Computed values

At the ωB97X-D3(BJ) level, the protonolysis reaction ScCl$_3$(g) + HI(g) → ScCl$_2$I(g) + HCl(g) shows a reaction entropy change ΔS at 298 K and a pressure of 1 bar of 5.9 J/(mol K) and a ΣZPE(products) − ΣZPE(reactants) of 2.5 kJ/mol.
At the RPBE level, the asymmetric 34.3° tilt grain boundary about [110], (-6 6 5)/(1 -1 -3) in bcc Mo (remark: not checked against measurements) shows a grain-boundary energy γ$_{GB}$ of 1.96 J/m2.
At the binary-encounter-Bethe (BEB) theory on Hartree-Fock orbitals with an ωB97M-V threshold level, gaseous TiH2 (name: titanium dihydride) (remark: not checked against measurements; Hartree-Fock's electronic state may differ from DFT's) shows a total electron-impact ionization cross section Q$_{ion}$(8 eV) of 0.0300 Å², a total electron-impact ionization cross section Q$_{ion}$(10 eV) of 0.271 Å², a total electron-impact ionization cross section Q$_{ion}$(12 eV) of 0.921 Å², a total electron-impact ionization cross section Q$_{ion}$(15 eV) of 2.04 Å², a total electron-impact ionization cross section Q$_{ion}$(20 eV) of 3.38 Å² and a total electron-impact ionization cross section Q$_{ion}$(30 eV) of 4.75 Å².
According to r2SCAN ΔSCF, a vacancy on the N sublattice complexed with Si on the N site in β-silicon nitride (No. 176) (charge +2, on the N site with 3 Si at 1.73 to 1.74 Å and the N site with 3 Si at 1.73 Å, atom: Si with 1 N at 1.91 Å and 3 Si at 2.18 to 2.19 Å, part of the defect) (remark: such values missed their lab check; the frozen core may make Si's shifts 10 to 20% too large) has a Si 2p core-level shift relative to the perfect crystal of -2.11 eV, an initial-state Si 2p binding-energy shift with respect to the pristine crystal of -1.47 eV and a final-state contribution to the Si 2p core-level shift relative to the perfect crystal of -0.64 eV.